Computed values

1. the second transition state in the aqueous cleavage of the Si-C bond of SiF3-CH2F (a cluster model of a low-k film, as made or after a plasma) by F⁻, 3 further explicit waters, etchant at 1 mol/L, associative path; at this point: Si-O forms: ωB97M-V/SMD//B3LYP-D4 Si-C Wiberg bond order (bond to the leaving group) 0.73, IAO-derived charge of the silicon center 1.93 e, leaving C atom charge (IAO) -0.38 e, forming-bond Si–O Wiberg index 0.08
2. acetylacetone (enol) adsorbed on fluorinated MgO(111), with 13.1 bridging F per nm², undissociated, 1.09 molecules/nm²: r2SCAN+rVV10 adsorbate net charge from Bader analysis 0.02 e, E<sub>vac</sub>(after adsorption) − E<sub>vac</sub>(before adsorption) -0.25 eV
3. BF<sub>3</sub>(ads) on clean Pd(111), undissociated, 0.95 molecules/nm²: r2SCAN+rVV10 adsorbate net charge from Bader analysis -0.07 e, adsorption-induced work function change -0.09 eV
4. amorphous indium gallium oxide with an atomic In:Ga ratio of 1:5, Ga atom (with a share of the trapped electrons; neighbours O at 1.89, 1.89 and 1.93 Å; H at 2.02 Å; nearest metal In at 2.70 Å; 1.59 Å from the defect) at an O vacancy holding one H (charge -1; as H on metal; the missing O was bonded to 1 In and 2 Ga; nearest metals Ga at 1.6 Å, Ga at 2.0 Å, In at 2.2 Å, Ga at 3.3 Å and Ga at 3.3 Å): r2SCAN (remark: a learned potential made the glass; metals trap two of the electrons, and in HSE06 such forms are almost never as stable as charge +1) defect-induced increase in the s-electron population of the atom's sphere 0.11
5. Ta4N5 (I4/m), O trapped at a vacancy of N, the lowest of the inequivalent N sites, O next to 5 Ta and 1 N: r2SCAN+rVV10 on rescaled r2SCAN geometries (remark: not checked against measurements) E<sub>b</sub> of interstitial O to the vacancy (no ZPE, E<sub>b</sub> > 0 for attraction) 4.86 eV, O–vacancy binding energy (relative to interstitial O, positive for attraction, with r2SCAN ZPE correction) 4.90 eV
6. gas-phase dissociative ionization e⁻ + Hf(NMe2)(OH)3 → Hf(OH)3 + NMe2⁺ (rearranged) + 2 e⁻: ωB97M-V//ωB97X-D3(BJ) (remark: not checked against measurements) thermochemical threshold at 0 K 9.73 eV
7. Ge, substitutional Mn impurity, at the measured lattice, charge -2, spin 5/2, about Td symmetry, nucleus: Ge with 4 Ge at 2.44 to 2.45 Å, 8.0 Å from the atom with the most spin, mean of 12 alike: HSE06 Voronoi spin population of the atom 0.004 electrons, integrated p spin density inside the atomic PAW sphere 0.002 electrons
8. bond-breaking step that turns adsorbed CH<sub>2</sub>CCH<sub>2</sub> into adsorbed CH<sub>2</sub>CCH plus hydrogen adatom on Hf/N-terminated HfN(100): optB88-vdW//rev-vdW-DF2 (remark: not checked against measurements) ΔE<sub>rxn</sub> (species adsorbed separately) 0.13 eV
9. N<sub>2</sub>H<sub>4</sub>* → 2 NH<sub>2</sub>* step on Ru(0001) bearing an adlayer of 5.9 CH<sub>3</sub>/nm², surface cell area 1.02 nm²: rev-vdW-DF2 (remark: this method missed its lab check on clean surfaces' barriers) activation energy from the adsorbed reactant 0.28 eV, reverse activation energy relative to the separately adsorbed products 1.89 eV, change in apparent activation energy relative to the clean surface, both measured from the gas phase 0.44 eV
10. the reaction Al(CH3)2(Cp)* → Al(CH3)2* + (Cp)* on Al/Ru-terminated RuAl(110): r2SCAN+rVV10//rev-vdW-DF2 (remark: the same calculation in rev-vdW-DF2 missed its lab check; the slab's lower magnetic state isn't used; further bonds break past the saddle) TS energy vs. gas-phase reactant -3.01 eV
11. amorphous In-Ga-Zn-O (In:Ga:Zn = 1:4:1), O atom (bonded to 1 In and 2 Ga at 1.85 to 2.14 Å), sample 7, generated by quenching, no defect introduced: HSE06 on r2SCAN geometries (remark: such values missed their lab check; a learned potential made the glass) ¹⁷O QCC (C_Q) 5.49 MHz
12. gas-phase oxidative addition of SiH<sub>2</sub>Cl<sub>2</sub> to CoH(PF<sub>3</sub>)<sub>3</sub> to form CoH(SiH<sub>2</sub>Cl)Cl(PF<sub>3</sub>)<sub>3</sub>: PW6B95-D3(BJ)//ωB97X-D3(BJ) (remark: the same calculation in ωB97M-V missed its lab check on transition metals' reaction enthalpies; an atom bridges the metal and another atom in the product) enthalpy change of the reaction at 298 K -50.7 kJ mol⁻¹
13. Rh (Fm-3m), C-F pair (interstitial C and F off-centre on a vacant Rh site), 108-site supercell, 2.52 Å apart, sharing no host neighbours, C beside 5 Rh, F beside 4 Rh: r2SCAN (remark: not checked against measurements; may include binding to the vacancy beside F) E<sub>b</sub> (positive if bound) 0.438 eV
14. monoclinic HfO<sub>2</sub> (P2<sub>1</sub>/c), complex formed by Nb incorporated on the Hf sublattice and N incorporated on the O sublattice, S = 1/2 center of charge -1 and roughly C1 symmetry, on the O site coordinated by 4 Hf at 2.20 Å on average: HSE06 N↑ − N↓ summed over all Hf atoms 0.05 electrons, N↑ − N↓ summed over all N atoms 0.02 electrons, N↑ − N↓ summed over all Nb atoms 0.76 electrons, N↑ − N↓ summed over all O atoms 0.17 electrons
15. InGaZnO<sub>4</sub> (P2/m), complex formed by a Ga monovacancy and W incorporated on the In sublattice, cation-ordered structure, In site coordinated by 6 O, average distance 2.19 Å, total magnetic moment 0 μB for q = 0 and 1 μB for q = -1, metastable configuration for q = 0: HISS + one-dimensional multiphonon theory with HSE06 coupling (remark: the same atoms are lower as another defect; such values missed their lab check badly, and real capture can be far faster) σ<sub>n</sub>(T = 300 K) for direct multiphonon capture of an electron at a defect of charge 0 3.4e-15 cm²
16. normal spinel MgAl<sub>2</sub>O<sub>4</sub>, Gd incorporated on the Mg sublattice: DD-RSH-CAM (remark: a lower state may be missing; the host's gap may be too wide; the carriers may be the host's own; this method missed its lab check; 4f levels left out) (+1/-1) defect level above the top of the valence band 8.75 eV, (+1/-1) defect level below the bottom of the conduction band 0.49 eV